First-principles data

r2SCAN+rVV10 gives the etch step (*O)2SiF2 + H2S(g) → (*O)SiF2(SH) + *OH (H2S breaking the Si-O back bond; once the site has reacted with 1 HF) on OH-terminated amorphous SiO2 (4.1 OH nm⁻²) (Si center, neighbors before reaction F (1.57 Å), F (1.58 Å), O (1.60 Å) and O (1.61 Å), scission of the 1.61 Å bond, 1.45 nm² cell) (remark: one patch of a glass that a learned potential made; one site of one small amorphous model; the surface is metastable, as it has a lower form; charges from the smooth valence density) a total Bader charge of the gas-derived atoms at the transition state of 0.03 e and a total QTAIM charge of the gas-derived atoms with the reaction products adsorbed of 0.07 e. r2SCAN ΔSCF predicts that an O atom (neighbours Ga at 1.85 Å (which has 4 O), Zn at 1.96 Å (3 O), Zn at 1.99 Å (3 O), Zn at 1.99 Å (4 O); 2.73 Å from the defect) at an O vacancy holding one H (charge +1; as H on metal; the missing O was bonded to 1 Ga and 3 Zn; nearest metals Ga at 1.7 Å, Zn at 1.9 Å, Zn at 2.5 Å, Zn at 2.6 Å and Zn at 3.2 Å) in amorphous In-Ga-Zn oxide (In:Ga:Zn = 1:1:4) (remark: not checked against measurements; a learned potential made the glass; includes a lasting rearrangement of the glass; without the cell's charged background, about 0.2 eV higher per unit of positive charge) has a ΔBE(O 1s) relative to the O mean in the defect-free film of 0.26 eV. ωB97M-V with measured sublimation enthalpies predicts that the reaction Rh(cod)Cp(g) + 35/2 H2(g) → Rh(s) + 13 CH4(g) (cod: 1,5-cyclooctadiene) (remark: this method missed its lab check) has a ΔrH(298 K) of -13.26 eV. GGA-PBEsol predicts that the step along [001] on the (110) surface of Ta [Im-3m] (unreconstructed, one layer high, from the vicinal (750) surface with terraces 13.9 Å wide) has a step relaxation energy per period (unrelaxed minus relaxed) of 262 meV, an additional missing neighbours per period along the step compared with the terraces (within 3.41 Å) of 2, a translational period parallel to the ledge of 3.28 Å and a height of the surface step of 2.32 Å. ωB97M-V/SMD//B3LYP-D4 with no outer waters predicts that VF(H2O)5⁺ (aq) (geometry: octahedral, multiplicity: 4) has a V-F bond order (Wiberg) of 0.37, a smallest Wiberg bond order among the V–OH2 bonds of 0.21 and a maximum V–OH₂ Wiberg bond index of 0.23. PBE0-D3(BJ)//ωB97X-D3(BJ) predicts that the gas-phase dissociative electron attachment e⁻ + MoCp(CO)2(NO) → MoCp(CO)2 + NO⁻ (remark: not checked against measurements) has a reaction threshold energy from thermochemistry at 0 K of 3.25 eV. r²SCAN predicts that InP (F-43m) with Se replacing 1.56% of the P atoms (3.1×10²⁰ cm⁻³) (neutral dopant repeated periodically, cell clamped at the dopant-free r2SCAN+rVV10 lattice, SO coupling ignored) (remark: not checked against measurements; the sampled k-points may miss some valleys) has an EF − E_CBM of the pure host at equal electron concentration with a homogeneous compensating background charge of 0.819 eV. harmonic transition-state theory on optB88-vdW//rev-vdW-DF2 gives the reaction NH* + O* → OH* + N* on Ru(10-11) (remark: the same calculation in rev-vdW-DF2 missed its lab check on barriers) a log10 of the forward reaction rate per site in s⁻¹ at unit coverages and 200 °C of -1.0, a log10 of the forward reaction rate per site in s⁻¹ at unit coverages and 300 °C of 1.4, a log10 of the forward reaction rate per site in s⁻¹ at unit coverages and 400 °C of 3.2 and a log10 of the backward rate constant in site⁻¹ s⁻¹ at 300 °C and unit coverages of 5.8.